Computed values

ωB97X-D3(BJ) predicts that the gas-phase formation of AlClF<sub>2</sub> and Al(CH<sub>3</sub>)<sub>2</sub>F from AlF<sub>3</sub> and Al(CH<sub>3</sub>)<sub>2</sub>Cl via ligand exchange has an Al-Cl distance (new bond, first product) of 2.06 Å, a Mayer bond index for the Al-Cl bond formed in the first product of 1.27, a Hirshfeld atomic charge of aluminum in product 1 of 0.75 e, a new Al–F bond length in the second product of 1.67 Å, a Mayer bond order (MBO) of the newly formed Al–F bond in the second product of 1.06 and a q<sub>Hirshfeld</sub>(Al) in product 2 of 0.65 e. ωB97X-D3(BJ) gives the prereaction complex for the ligand exchange TaCl<sub>5</sub>(g) + Al(C<sub>2</sub>H<sub>5</sub>)<sub>3</sub>(g) → Ta(C<sub>2</sub>H<sub>5</sub>)Cl<sub>4</sub>(g) + Al(C<sub>2</sub>H<sub>5</sub>)<sub>2</sub>Cl(g) (singlet) a separation of the aluminum and chlorine atoms between which the reaction forms a bond of 2.52 Å and a Mayer bond order for the aluminum–chlorine bond established in the course of the reaction of 0.35. ωB97X-D3(BJ) predicts that an intermediate in the gas-phase formation of Co(CH<sub>3</sub>)Cl and Al(CH<sub>3</sub>)<sub>2</sub>Cl from CoCl<sub>2</sub> and Al(CH<sub>3</sub>)<sub>3</sub> via ligand exchange (quartet, with both the old and the new bonds) has a separation of the aluminum and chlorine atoms between which the reaction forms a bond of 2.27 Å and a Mayer bond order for the aluminum–chlorine bond established in the course of the reaction of 0.68. ωB97X-D3(BJ) gives the gas-phase insertion AlCl3 + SiH2 → Al(SiH2Cl)Cl2 an Al···Cl distance for the cleaved bond in the product of 3.65 Å, a Mayer bond order (MBO) of the cleaved Al–Cl bond in the product of 0.04, an Al–Si internuclear separation for the product's new bond of 2.42 Å, an Al-Si Mayer BO (bond formed, product) of 0.92, a Si–Cl internuclear separation for the product's new bond of 2.06 Å and a Si-Cl Mayer BO (bond formed, product) of 1.12. ωB97X-D3(BJ) predicts that the reactant complex of the gas-phase ligand exchange WO2Cl2 + AlI3 → WO2ClI + AlClI2 (singlet) has a separation of the aluminum and chlorine atoms between which the reaction forms a bond of 4.80 Å and a Mayer bond order for the aluminum–chlorine bond established in the course of the reaction of 0.00. ωB97X-D3(BJ) predicts that the product complex of the gas-phase ligand exchange AlCl3 + Al(C2H5)3 → Al(C2H5)Cl2 + Al(C2H5)2Cl (singlet) has an Al–Cl distance (bond broken in the reaction) of 2.27 Å, an Al-Cl Mayer bond order (bond broken by the reaction) of 0.68, an Al–C distance (bond broken in the reaction) of 4.10 Å, an Al-C Mayer bond order (bond broken by the reaction) of 0.00, a separation of the aluminum and carbon atoms between which the reaction forms a bond of 1.93 Å and a Mayer bond order for the aluminum–carbon bond established in the course of the reaction of 1.11. ωB97X-D3(BJ) predicts that the transition state of the gas-phase ligand exchange TiCpCl3 + Al(CH3)3 → Ti(CH3)CpCl2 + Al(CH3)2Cl (singlet path, step 1 of 2) has a separation of the aluminum and chlorine atoms between which the reaction forms a bond of 2.33 Å and a Mayer bond order for the aluminum–chlorine bond established in the course of the reaction of 0.47. ωB97X-D3(BJ) predicts that an intermediate of the gas-phase ligand exchange MoO2Cl2 + AlI3 → MoO2ClI + AlClI2 (singlet, with both the old and the new bonds) has a separation of the aluminum and chlorine atoms between which the reaction forms a bond of 2.20 Å and a Mayer bond order for the aluminum–chlorine bond established in the course of the reaction of 0.80. ωB97X-D3(BJ) predicts that gaseous AlCl(PH3)⁺ (doublet, cation of: chloro(phosphine)aluminium) has a r(Al-Cl) of 2.057 Å, a r(Al-P) of 2.476 Å and a Cl-Al-P bond angle of 102 °. ωB97X-D3(BJ) predicts that the transition state for the gas-phase ligand-exchange reaction CuCl + Al(C<sub>2</sub>H<sub>5</sub>)<sub>3</sub> → Cu(C<sub>2</sub>H<sub>5</sub>) + Al(C<sub>2</sub>H<sub>5</sub>)<sub>2</sub>Cl (singlet path, step 2 of 2) has a separation of the aluminum and chlorine atoms between which the reaction forms a bond of 2.18 Å and a Mayer bond order for the aluminum–chlorine bond established in the course of the reaction of 1.02. ωB97X-D3(BJ) gives the reactant complex of the gas-phase ligand exchange Ni(tmeda)Cl2 + AlH3 → NiH(tmeda)Cl + AlH2Cl (triplet; tmeda: tetramethylethylenediamine) a separation of the aluminum and chlorine atoms between which the reaction forms a bond of 2.35 Å and a Mayer bond order for the aluminum–chlorine bond established in the course of the reaction of 0.56. ωB97X-D3(BJ) predicts that the exit-channel complex of the gas-phase GeCl<sub>4</sub> + AlI<sub>3</sub> → GeCl<sub>3</sub>I + AlClI<sub>2</sub> ligand exchange (singlet) has a separation of the aluminum and chlorine atoms between which the reaction forms a bond of 2.10 Å and a Mayer bond order for the aluminum–chlorine bond established in the course of the reaction of 1.16.